Simulation summary

| Crystal | Space group | Case | Functional | Remark | Result |
|---|---|---|---|---|---|
| monoclinic Y2RhIrW2O12 | Pc, No. 7 | - | HSE06 | - | computed lowest direct bandgap 2.18 eV |
| triclinic Na3CuNb2Sb2O12 | P-1, No. 2 | - | r2SCAN | - | formation enthalpy -2.10 eV atom⁻¹ |
| Ti3C2As | P-3m1 | - | r2SCAN | - | shear elastic modulus 100 GPa; modulus of elasticity in tension 257 GPa |
| orthorhombic RhSnCl5 | P2_12_12_1, No. 19 | In at the Sn position (In_Sn) | the study of a defect (r2SCAN+rVV10, along one configuration coordinate) | relaxed again to a b axis 7% shorter than its try's | acceptor-related photoluminescence bandwidth (room temperature) 0.29 eV; defect Huang-Rhys factor S 9.1 |
| tetragonal CoAs2O4 | P4_2/mbc, No. 135 | - | r2SCAN+U, Reuss's bound at 300 K | - | bulk modulus at 300 K (Reuss average, r2SCAN+U) 60.7 GPa |
| tetragonal Cu3Ga2Al2 (001) surface | P4/mmm, No. 123 | - | r2SCAN | - | workfunction 4.67 eV |
| tetragonal TaWCoPb | P4/nmm, No. 129 | - | r2SCAN | the magnetic order is undecided | largest atomic magnetic moment 1.28 μ_B; magnetization 0.00 T; unsigned degree of spin polarisation at EF 0.00 %; energy by which FM order is favored over the best competing order -2 meV per magnetic atom |
| monoclinic CrGeO5 | Pc, No. 7 | - | r2SCAN+rVV10 | - | formation enthalpy -1.67 eV atom⁻¹ |